Q: What does DFT-r2SCAN give for an O atom (bonded to 2 In and 2 Ga; 3.16 Å from the defect) at an O vacancy holding one H (charge -1; as H on metal; the missing O was bonded to 1 In, 1 Ga and 2 Zn; nearest metals Ga at 1.7 Å, Zn at 2.0 Å, Zn at 2.4 Å, In at 3.1 Å and Ga at 3.2 Å) in InGaZnO₄ in the amorphous phase (remark: not checked against measurements; a learned potential made the glass; it may ionize in a larger cell; metals trap two of the electrons, and in HSE06 such forms are almost never as stable as charge +1; without the cell's charged background, about 0.2 eV higher per unit of positive charge; with the core hole its sign may differ)?
A: The initial-state O 1s core-level binding energy shift relative to the O average in the defect-free film is -0.17 eV and the initial-state O 1s core-level binding energy shift relative to the same atom in the defect-free structure is 0.00 eV.